Simulation summary

AuCu$_2$Ti (P4/mmm)
functional: PET-OMat-S (machine-learned potential)
lowest q = 0 optical phonon frequency ν$_{opt}$ (minus sign if imaginary): 121.0 cm-1